Computed values

At the B3LYP-D4/C-PCM level, the third transition state in the aqueous oxidation of the Si-Si bond of Si(OSiH3)(SiH3)2-SiH3 (a cluster model of silicon under its native oxide) by HO2⁻ (3 further explicit waters, etchant at 1 mol/L, multistep oxidation; at this point: Si-O forms, Si-Si breaks and O-O breaks) shows an interatomic distance r(Si-Si) for the bond to the departing group of 2.503 Å and an absolute value of the imaginary frequency of 334 1/cm.

At the rev-vdW-DF2 level, atomic H adsorbed on Ni/Si-terminated NiSi(111) precovered with 3.5 Cl per nm² (1.16 nm² cell) (remark: the layer rearranges into a higher form than its reference, and a lower one may exist) shows a shortest H-Si distance (adsorbate H, surface Si) of 1.50 Å.

According to DFT (r2SCAN), interstitial O in 4H-SiC (P63mc) (4H polytype, charge 0, Cs symmetry, atom: the defect's O, with 1 C and 2 Si as neighbours) has a largest eigenvalue of the on-site force-constant matrix (all other atoms held fixed) of 64.8 eV/Å², a middle eigenvalue of the on-site force-constant matrix with all other atoms held fixed of 14.6 eV/Å² and a smallest eigenvalue of the on-site force-constant matrix with all other atoms held fixed of 3.34 eV/Å².

According to harmonic transition-state theory on RPBE//rev-vdW-DF2, cyclo[C(C(C)(CH3))CCHC(CH3)(O)CHCH]* + O* → cyclo[C(C(C)(CH2))CCHC(CH3)(O)CHCH]* + OH* on Ru(10-11) has a log10 of the forward rate coefficient in s⁻¹ per surface site at 200 °C, for unit coverages of the reactants of -2.8, a log10 of the forward rate coefficient in s⁻¹ per surface site at 300 °C, for unit coverages of the reactants of -0.1, a log10 of the forward rate coefficient in s⁻¹ per surface site at 400 °C, for unit coverages of the reactants of 1.8 and a 300 °C reverse rate constant per site at unit coverages, log10(k/s⁻¹) of 5.1.

At the detailed balance with unit sticking on optB88-vdW//rev-vdW-DF2 level, surface-bound HI on aluminum-terminated Al3Ti(110) (remark: the same calculation in rev-vdW-DF2 missed its lab check on binding energies; some starts fell apart, so it may be short-lived) shows a log10(k_des/s⁻¹) at 200 °C of 11.2, a log10(k_des/s⁻¹) at 300 °C of 11.7 and a log10(k_des/s⁻¹) at 400 °C of 12.0.

According to PBEsol + transition-state theory with r2SCAN vibrations, AlZr (Cmcm, no. 63) (Zr-rich by 0.2 at.%) (remark: the same calculation in r2SCAN missed its lab check on diffusion in compounds; a lower path may exist) has an activation energy for net-transport (not tracer) diffusion of Zr along the a axis at 300 °C of 2.87 eV, a log10 of the mass-transport (non-tracer) diffusion coefficient of Zr along the a axis in cm²/s at 100 °C of -42.9, a log10 of the mass-transport (non-tracer) diffusion coefficient of Zr along the a axis in cm²/s at 300 °C of -29.4 and a log10 of the mass-transport (non-tracer) diffusion coefficient of Zr along the a axis in cm²/s at 400 °C of -25.6.

According to HSE06 on r2SCAN geometries, a Zn atom (bonded to 4 O; 2.47 Å from the defect) at interstitial H (charge -1; as a hydroxyl; nearest metals Zn at 2.5 Å, Zn at 2.5 Å, Zn at 2.6 Å, Zn at 2.8 Å and Zn at 3.0 Å) in amorphous In-Ga-Zn oxide (In:Ga:Zn = 1:3:6) (remark: such values missed their lab check; a learned potential made the glass; it may ionize in a larger cell; metals trap two of the electrons, and in HSE06 such forms are almost never as stable as charge +1) has a ⁶⁷Zn NQCC (C_Q) of -21.0 MHz.

At the LAK + Boltzmann transport with a constant mean free path level, RbBi2 (Fd-3m) (r2SCAN structure) (remark: the same calculation in r2SCAN missed its lab check; without dispersion, so weakly bound layers or chains may lie too far apart) shows an ordinary RH at 295 K (low-field limit, negative if electron-like) of -0.550 ×10⁻¹⁰ m³/C.